First-principles data

| Crystal | Symmetry | System | Method | Remark | Result |
|---|---|---|---|---|---|
| AgAl | Pmmn | +2.4% biaxial strain in (010), no Poisson relaxation | PET-MAD-S 1.6 (machine-learned potential) | - | E_strain 11.54 meV per atom; ⟨σ∥⟩ (tension positive) 4.429 GPa |
| SnSi6Ge7 | R3m | under uniaxial strain of +2% in the [0001] direction | GGA-PBEsol | - | E_strain 3.958 meV per atom; tension-positive uniaxial stress 2.920 GPa |
| PdNi3Ge2Si2 | Pm | (001)-plane biaxial strain: +2% | PET-MAD-S 1.6 (machine-learned potential) | - | E_strain 6.567 meV per atom; ⟨σ∥⟩ (tension positive) 3.882 GPa |
| Ga3AlN4 | P3m1 | +2.4% shear strain between [0001] and [1-100] | CHGNet 0.3.0 (machine-learned potential) | - | E_strain 1.263 meV per atom; τ 1.373 GPa |
| LiMnSeTe | Cm | under uniaxial strain of -3% in the [100] direction | PET-OMat-S (machine-learned potential) | doubtful: it relaxed to a cell whose proportions differ from the given one's by over 8% | E_strain 2.074 meV per atom; tension-positive uniaxial stress -0.576 GPa |
| GeBi2STe3 | - | 2D slab, uniaxially strained in-plane by +4.5%, normal to a shortest lattice vector | MACE-MPA-0 (machine-learned potential) | - | E_strain 8.628 meV per atom; uniaxial stress as force per unit width (positive for tension) 2.685 N/m |
| CrF3 | R-3c | (0001)-plane biaxial strain: +2.4% | SevenNet-l3i5 (machine-learned potential) | - | E_strain 1.709 meV per atom; ⟨σ∥⟩ (tension positive) 0.945 GPa |
| ZrTe2 | - | sheet, -0.75% biaxial strain in its plane | PET-OMAD-S (machine-learned potential) | - | E_strain 0.741 meV per atom; mean in-plane stress (σxx + σyy)/2 (negative in compression) -0.386 N/m |
| InGaAl4P6 | C222 | under uniaxial strain of -1.5% in the [010] direction | GFN1-xTB (tight binding) | - | E_strain 0.943 meV per atom; tension-positive uniaxial stress -0.884 GPa |
| beta-Si3N4 | P63/m | +1.2% uniaxial strain along [11-20] | GGA-PBEsol | - | E_strain 1.441 meV per atom; tension-positive uniaxial stress 3.762 GPa |
| WMo7 | P2/m | -1.2% biaxial strain in the (100) plane | DFT-LDA | doubtful | E_strain 5.996 meV per atom |
| wolframite-type MgWO4 | - | (010)-plane biaxial strain: -3% | r2SCAN meta-GGA | - | E_strain 19.23 meV per atom; ⟨σ∥⟩ (tension positive) -9.299 GPa |